a (10-11)-oriented Zr6Mn7 surface in R-3m (film thickness 12.5 Å) was studied in HISS, where its theoretical band gap equals 0.00 eV.
A neutral Ca vacancy in CaOBr in C2/m (24-atom cell) was studied in rVV10, where its net spin moment of the cell equals 0.000 μB and its largest spin moment on one atom equals 0.233 μB.
Within WC, a (10-11)-oriented calcium nitride surface in P-3m1 (film thickness 14.8 Å) is found to have an ionization potential of 2.46 eV.
The Ge_P^0 defect in NaGeP in P3m1 (simulation box of 72 atoms) was studied in BEEF-vdW, where its net spin moment of the cell equals 0.993 μB and its largest spin moment on one atom equals 0.122 μB.
Within r2SCAN, the Ar_i^0 defect in Sr2MgIn7 in P-4m2 (simulation box of 30 atoms) is found to have a density of states within about 0.4 eV of the Fermi level of 0.253 states/eV per atom.
Within LDA, the v_Pt^0 defect in SrPtZn in P4/nmm (simulation box of 24 atoms) is found to have a density of states within about 0.4 eV of the Fermi level of 0.451 states/eV per atom.
a (1 0 1)-oriented Mg2Y3Sc surface in P4/mmm (film thickness 7.0 Å) was studied in LDA (remark: doubtful: it includes the strain energy of another functional's geometry), where its surface energy equals 1.13 J/m².
Sc4Ru2ZnGa in R-3m was studied in PBEsol, where its energy of formation equals -0.53 eV per atom.
a (1 1 0)-oriented Ca2AuGa surface in P4/mmm (film thickness 5.0 Å) was studied in HSE06 (remark: doubtful), where its density of states within about 0.2 eV of the Fermi level equals 0.324 states/eV per atom.
Al2BAs3 in I-4m2 was studied in HSE06, where its theoretical widest gap near the Fermi level equals 1.529 eV and its theoretical gap between filled and empty levels equals 1.529 eV.
Within HSE03, the Zn_Ru defect in CsCl-type ruthenium monosilicide (1 of 16 replaced) is found to have a density of states within about 0.4 eV of the Fermi level of 0.173 states/eV per atom.
A sheet of InSbSe3 in Cmc21 (2 layers) was studied in HISS, where its theoretical band gap equals 1.00 eV. When bulk InSbSe3 (α, orthorhombic) is measured, the band gap is 1.1 eV.